First-principles data

With HSE06 on r2SCAN geometries, we obtain for an O atom (bonded to 2 In and 2 Zn; 3.88 Å from the defect) at interstitial H (charge +1; as a hydroxyl; nearest metals Zn at 2.5 Å, Zn at 2.5 Å, In at 2.7 Å, In at 2.7 Å and In at 2.7 Å) in a-InGaZnO (In:Ga:Zn = 1:1:2) (remark: such values missed their lab check; a learned potential made the glass; includes a lasting rearrangement of the glass; the sign means little, as η is near 1) a quadrupole coupling C_Q of ¹⁷O of 1.32 MHz. Calculations on the reaction Si-CH3 + CH3OH → Si-OCH3 + CH4 of one molecule with one Si-CH3 bond in porous OSG (SiCOH) with CH3/Si = 2/3 (Si27C18O45H54 cell) (scissile bond of 1.84 Å chosen to give a low-energy transition structure, attacked Si center bearing 3 O and 1 C, departing C bearing 3 H and 1 Si, angled 111°, 111° and 112° from that bond) with r2SCAN on r2SCAN+rVV10 geometries (remark: the same calculation in r2SCAN+rVV10 missed its lab check on reaction energies; the glass is a bond-switching model) yield a reaction energy (from the free gas and the empty glass, with the by-product removed to the gas, negative if favourable) of -1.24 eV. Calculations on Mg on Hf's site next to Ti on Hf's site in monoclinic HfO2 in P21/c (in its lowest form at each charge) with DD-r2SCAN (remark: not checked against measurements) yield a lowest principal value of the elastic dipole (positive if it expands the crystal) (charge -2, Fermi level at the valence band top) of -11.9 eV, a middle principal value of the elastic dipole (positive if it expands the crystal) (charge -2, Fermi level at the valence band top) of -3.5 eV and a highest principal value of the elastic dipole (positive if it expands the crystal) (charge -2, Fermi level at the valence band top) of 1.7 eV. With HSE, we obtain for interstitial O near SiO2 on polar GaN faces (5.1 Å into the GaN from interface 2, the N face, (000-1), of GaN against SiO2, bonded to 4 Ga at charge +2, bonded to 3 Ga at charge -2) (remark: one site in one model; includes a wider rearrangement of the stack; the defect moves or rebonds away from this site; this method missed its lab check; includes rebonding) a vertical level above valence band of GaN (charge +1 to 0) of 3.01 eV, a relaxation energy after the vertical transition (charge +1 to 0) of 1.44 eV, a vertical level above valence band of GaN (charge 0 to +1) of -0.20 eV, a relaxation energy after the vertical transition (charge 0 to +1) of 1.77 eV and a mass-weighted displacement ΔQ between the charge states (+1/0) of 17.0 amu^½ Å. Calculations on Si-site In near the a-SiO2/a-InGaZnO4 interface (0.9 Å from interface 2 in a-SiO2, coordinated by 4 O) with r²SCAN (remark: one site in one model; shallow levels aren't counted; includes a wider rearrangement of the stack) yield a stable charge with the Fermi level at the VBM of amorphous InGaZnO4 of 0.00 e and a stable charge with the Fermi level at the CBM of amorphous InGaZnO4 of -1 e. Calculations on conversion of surface-bound cyclo[CH2CH2CHCHCH2CHCHCH] to cyclo[CCH2CH2CHCHCHCH2CH] by O adatoms, with OH* as co-product, on Ir(100) with harmonic transition-state theory on r2SCAN+rVV10//rev-vdW-DF2 (remark: the same calculation in rev-vdW-DF2 missed its lab check on barriers) yield a log10 of the forward rate constant in s⁻¹ (200 °C, per site at unit coverages) of 6.8, a log10 of the forward rate constant in s⁻¹ (300 °C, per site at unit coverages) of 7.9, a log10 of the forward rate constant in s⁻¹ (400 °C, per site at unit coverages) of 8.6 and a log10 of the backward rate constant in s⁻¹ (300 °C, per site at unit coverages) of 5.5. With HSE, we obtain for a defect pair of a H interstitial and a Si-on-Hf antisite defect in hafnon (hafnium silicate) (charge 0, spin 1/2, about C1 symmetry, nucleus: H with 1 O at 0.98 Å, part of the defect, 2.31 Å from the atom with the most spin) (remark: this charge is never the stable one) an isotropic ¹H hyperfine coupling a of -9.65 MHz, an axial ¹H hyperfine coupling b (A∥ = a + 2b) of 12.7 MHz, a net spin on the atom (in its Voronoi cell) of 0.099 electrons, a net s spin on the atom (in its PAW sphere) of -0.002 electrons and a net p spin on the atom (in its PAW sphere) of 0.004 electrons. Calculations on Ca on In's site in ZnInGaO4 in R3m (ordered model, charge -1, no free-carrier scattering, 1e20 defects/cm³, 300 K, relaxation-time approximation) with r2SCAN + T-matrix and Boltzmann transport (remark: this method missed its lab check on dopants that give free carriers; the defect's scattering is probably a little low; the real, disordered material conducts heat much less well) yield a phonon mean free path (below which 50% of the heat is carried) of 170 nm. With r2SCAN+rVV10, we obtain for Ni_6 cluster on β-Si3N4(10-10) with 4.5 NH2 and 4.5 NH groups per nm² (lowest-energy structure found, unreacted with the surface) (remark: this method missed its lab check; may include a change of the surface itself; an atom lies within the surface) a binding energy per atom against isolated adatoms (positive if bound) of 1.43 eV. With RPBE on r2SCAN geometries, we obtain for interstitial Nb in amorphous Ti35Al15N50 (initially placed in the largest voids and relaxed, averaged over sites) (remark: the same calculation in r2SCAN missed its lab check; a learned potential made the glass; single hops understate the barrier to diffusion) a barrier of the easiest single hop of 2.07 eV and a solution energy at the easiest hop's saddle (against bulk Nb) of 2.61 eV. Calculations on a free-standing (10-11) nanofilm (thickness 0.43 nm) of TaSi2 (tantalum disilicide) in P6222 (11 atomic layers, symmetric Si termination, as-cut d_12 = 0.67 Å to the subsurface Si layer) with r²SCAN (remark: not checked against measurements; magnetic here, unlike the bulk, perhaps spuriously) yield an excess energy over the bulk crystal (0 K, surplus atoms referred to diamond Si) of 0.870 eV/atom and an excess energy per nominal surface area (0 K, surplus atoms referred to diamond Si) of 2.07 J/m². Calculations on the band of the torsion of CH3 bonded to Si (mixed with the motion of the slab's own bonds; the higher in wavenumber of 2 such; one mode per cell) at the reacting site after the step SiMe3Cl → SiMe3* + Cl* on Al2O3(0001) (α phase, bare surface) (1.4 nm² per periodic cell) with r2SCAN+rVV10 (remark: such values missed their lab check in r2SCAN+rVV10; other bonds also changed, which the equation doesn't show; the product may have lower forms; less sure, as it couples to atoms that were held) yield a harmonic wavenumber of 402 cm-1 and a harmonic wavenumber with D in place of H of 307 cm-1.